Simulation summary

According to HISS, a sheet of Mo4S5Se2Te [Pm] (3 layers) has a computed Eg^dir of 0.975 eV.
At the PBEsol level, AuAgCs2Cl6 [No. 139] shows a computed Eg^dir of 0.571 eV.
According to HSEsol, the (100) surface of ordered Cd0.8Zn0.2S [No. 44] (thickness t = 8.1 Å) has a computed Eg^dir of 2.695 eV.
According to HSE06+D3, a two-dimensional crystal of tin disulfide (SnS2) [No. 166] (2L) has a computed Eg^dir of 2.703 eV and a hole eff. mass (directional harmonic avg.) of 0.476 m₀. When bulk SnS2 (CdI2 type, P-3m1) is measured, the smallest direct gap is 2.88 eV (single crystal, forbidden direct transitions, optical absorption).